Simulation summary

formula  symmetry  theory  result
Pd$_{3}$Sn$_{2}$Sb (palladium tin antimonide)  Cmcm, #63  r²SCAN  ε$_{1}$ at 633 nm -12; optical dielectric constant (imaginary part, 633 nm) 15
Ti$_{5}$Nb$_{2}$O$_{14}$ (titanium niobium oxide)  Cmmm, #65  r2SCAN+U  volume dependence of the magnetic moment, ∂ln m/∂ln V 0.63; bulk modulus 224 GPa
Ac(CN$_{2}$)F  P2$_{1}$/m, #11  r2SCAN shifted to the HSE06 gap  static refractive index n(0) 1.93; high-frequency dielectric constant ε$_{∞}$ 3.73; optical constant n at 589 nm 1.97; birefringence Δn at long wavelengths 0.485; optical birefringence at 589 nm 0.531; constringence 35
TlPuH$_{2}$Cl$_{8}$  P$\bar{1}$, #2  r2SCAN+rVV10  N$_{v}$ at 300 K 6.6e+19 cm⁻³; energy separation to the next valence band of the same spin 0.26 eV; energy offset to the valence-band maximum of the other spin channel 0.29 eV
Rb$_{6}$Au$_{2}$Br$_{3}$Cl  C2/m, #12  r2SCAN+rVV10  electron effective mass along b 0.58 m0; electron mass 22° off the ab-plane normal 0.64 m0; electron effective mass along [10$\bar{1}$] 1.5 m0
CsZnTiCl$_{6}$ (cesium zinc titanium chloride)  C2, #5  r2SCAN+U+rVV10 shifted to the HSE06 gap  direct absorption onset at α = 1 μm⁻¹ 2.86 eV; theoretical absorption threshold measured from the band-gap energy 0.03 eV; direct absorption onset at α = 10 μm⁻¹ 4.82 eV; α$_{dir}$(589 nm) 0.00 per μm; limiting efficiency of a 0.5-micrometre-thick solar cell based on the direct absorption spectrum 1.4 %
Sr-Ir-Pt-Ga compound SrIrPtGa$_{2}$  P4/nmm, #129  r²SCAN  average partial charge on strontium by Bader partitioning 1.42 e; average partial charge on iridium by Bader partitioning -1.44 e; average partial charge on platinum by Bader partitioning -0.94 e; average partial charge on gallium by Bader partitioning 0.48 e
Ba$_{3}$AmTa$_{2}$O$_{9}$ (barium americium tantalum oxide)  P$\bar{3}$m1, #164  r²SCAN  nearest-neighbour bond length d(Ta–O) 1.93 angstrom; nearest-neighbour bond length d(Am–O) 2.35 angstrom; nearest-neighbour bond length d(Ba–O) 2.94 angstrom
Sr-Pt-Sn compound SrPtSn  C2/m, #12  r²SCAN  nearest-neighbour bond length d(Pt–Sn) 2.64 angstrom; nearest-neighbour bond length d(Sr–Pt) 3.01 angstrom
Co-Ni-Pt compound Co$_{2}$NiPt  P4/mmm, #123  r²SCAN  K$_{0}$ 224 GPa
Nb$_{5}$GaGe$_{2}$ (niobium gallium germanide)  I4/mcm, #140  r²SCAN  N_4d(E$_{F}$) of Nb in states/(eV·Nb atom) 0.37; N_4s(E$_{F}$) of Ga in states/(eV·Ga atom) 0.007; N_4p(E$_{F}$) of Ga in states/(eV·Ga atom) 0.042; N_4s(E$_{F}$) of Ge in states/(eV·Ge atom) 0.005; N_4p(E$_{F}$) of Ge in states/(eV·Ge atom) 0.067
CuMnGaTe$_{4}$ (copper manganese gallium telluride)  P4$_{1}$22, #91  r2SCAN+rVV10  number of electrons in occupied 3d states per Cu atom 9.8; occupied Cu 3d band center relative to the Fermi level -2.70 eV; number of electrons in occupied 3d states per Mn atom 5.5; occupied Mn 3d band center relative to the Fermi level -3.47 eV; number of electrons in occupied 4s states per Ga atom 1.2; occupied Ga 4s band center relative to the Fermi level -6.90 eV
Li$_{2}$V(CO$_{3}$)(PO$_{4}$)  P2$_{1}$, #4  r2SCAN+U  ΔH$_{f}$ -2.33 eV per atom
Li$_{2}$PbCeCl$_{8}$ (lithium lead cerium chloride)  P$\bar{1}$, #2  r2SCAN+rVV10  mean atoms-in-molecules (AIM) basin volume for Li 3.7 Å3; mean atoms-in-molecules (AIM) basin volume for Pb 24.3 Å3; mean atoms-in-molecules (AIM) basin volume for Ce 17.7 Å3; mean atoms-in-molecules (AIM) basin volume for Cl 34.1 Å3
MoO3Cl  P1  r2SCAN+rVV10  CBM effective mass 0.43 m0
Cs$_{3}$Sc$_{3}$NpSe$_{8}$ (cesium scandium neptunium selenide)  R$\bar{3}$m, #166  r2SCAN+rVV10  average partial charge on cesium by Bader partitioning 0.79 e; average partial charge on scandium by Bader partitioning 1.82 e; average partial charge on neptunium by Bader partitioning 1.89 e; average partial charge on selenium by Bader partitioning -1.21 e
NbTe$_{3}$ (niobium telluride)  Cmcm, #63  r2SCAN+rVV10  N_4d(E$_{F}$) of Nb in states/(eV·Nb atom) 0.64; N_5s(E$_{F}$) of Te in states/(eV·Te atom) 0.015; N_5p(E$_{F}$) of Te in states/(eV·Te atom) 0.22
CH$_{4}$N$_{5}$Cl  Cc, #9  r2SCAN+rVV10 shifted to the HSE06 gap  principal index of refraction at λ = 589 nm with vibration direction 40° from c 1.50; refractive index along the b axis at 589 nm 1.70; refractive index at 589 nm for light polarized at 35° to a 2.02
KNb13O33  C2/m  r²SCAN  bulk modulus 164 GPa
HfPd$_{5}$Sb (hafnium palladium antimonide)  P4/mmm, #123  r²SCAN  ε$_{2}$^inter(3 eV) 16; ε$_{2}$^inter(5 eV) 7.8
Cs$_{2}$Sc$_{2}$TiS$_{6}$ (cesium scandium titanium sulfide)  C2/m, #12  r2SCAN+rVV10 shifted to the HSE06 gap  index of refraction at 589 nm for light polarized perpendicular to the ab-plane 2.45; n$_{a}$(589 nm) 2.91; refractive index along the b axis at 589 nm 2.93
C$_{17}$H$_{14}$O$_{4}$  P$\bar{1}$, #2  r2SCAN+rVV10  electron effective mass m$_{n}$* (density of states) 3.9 m0; effective density of states for electrons at T = 300 K 1.9e+20 cm⁻³; gap to the next-higher conduction band 0.06 eV; hole mass 35 m0; density-of-states mass m$_{d}$* for holes 14 m0; N$_{v}$ at 300 K 1.3e+21 cm⁻³
CaLaPuO$_{6}$ (calcium lanthanum plutonium oxide)  P$\bar{3}$1c, #163  HSE  theoretical band gap 3.18 eV
Ba$_{2}$Ag$_{5}$BiS$_{6}$ (barium silver bismuth sulfide)  C2/m, #12  HSE  theoretical band gap 2.05 eV
Fe-Pt-Zn compound Fe$_{2}$Pt$_{3}$Zn  P4/mmm, #123  r²SCAN  small-sphere absorption in water over the 400–700 nm range 13 μm²/μm³; small-sphere absorption in water over the 700–1350 nm range 5.4 μm²/μm³
EuMoO$_{4}$Cl  P$\bar{1}$, #2  HSE  theoretical direct band gap 2.11 eV
KAgC2  P4/mmm  r²SCAN  mean atoms-in-molecules (AIM) basin volume for K 22.5 Å3; mean atoms-in-molecules (AIM) basin volume for Ag 35.7 Å3; mean atoms-in-molecules (AIM) basin volume for C 17.8 Å3
Ca-Y-Zn compound CaY$_{4}$Zn$_{5}$  P4/mmm, #123  r²SCAN  density of states at the Fermi level 0.81 per eV per atom
La-Fe-Pb compound La$_{5}$FePb$_{3}$  P6$_{3}$/mcm, #193  r²SCAN  volume 32.5 Å3/atom
La$_{2}$WN$_{4}$ (lanthanum tungsten nitride)  Fddd, #70  r²SCAN  average partial charge on lanthanum by Bader partitioning 1.98 e; average partial charge on tungsten by Bader partitioning 2.37 e; average partial charge on nitrogen by Bader partitioning -1.58 e
Mg-Ga-Al compound Mg$_{3}$Ga$_{4}$Al  Pmma, #51  r²SCAN  ε$_{1}$ at 633 nm -34; optical dielectric constant (imaginary part, 633 nm) 22
Y-Rh-In compound Y$_{5}$RhIn$_{2}$  Pbam, #55  r²SCAN  unscreened Drude plasma energy 1.97 eV; lowest principal unscreened plasma frequency 1.83 eV; lowest plasmon energy 12.20 eV; negative of the ratio of the real to the imaginary part of the permittivity at 633 nm 0.22; solar absorptivity of the opaque material 46 %; VLT (10 nm film) 34 %